First-principles data

transition-state theory on HSE06-D3(BJ)//r2SCAN+rVV10 with a ωB97M-V cluster correction predicts that the reaction SiH3Cl(g) → SiH3* + Cl* (dissociative adsorption) at two bonded surface atoms (bare Si and bare Si) on otherwise H-covered Si(110) (1.25 nm² cell) (remark: r2SCAN+rVV10 missed its lab check on barriers) has a log10 k (s⁻¹) for barrier crossing from the adsorbed state, 800 °C of 10.8 and a log10 k (s⁻¹) for barrier crossing from the adsorbed state, 1000 °C of 11.0. transition-state theory on HSE06-D3(BJ)//r2SCAN+rVV10 with a CCSD(T) cluster correction gives the reaction O-Sn(NMe2)3* + H → O-Sn(NMe2)2* + HNMe2 (ligand's removal by a hydrogen atom; following O-H* + Sn(NMe2)4 → O-Sn(NMe2)3* + HNMe2; the grafted Sn is bonded to one O of the surface) on hydroxylated α-cristobalite SiO<sub>2</sub>(101) with 4.9 single silanols per nm² (A = 1.63 nm² per surface cell) (remark: not checked against measurements; a barrierless path may exist; a lower path may exist; the surface has already gained unpaired spins) a log10 k (s⁻¹) for barrier crossing from the adsorbed state, 100 °C of 2.8, a log10 k (s⁻¹) for barrier crossing from the adsorbed state, 200 °C of 5.0, a log10 k (s⁻¹) for barrier crossing from the adsorbed state, 300 °C of 6.4 and a log10 k (s⁻¹) for barrier crossing from the adsorbed state, 400 °C of 7.4.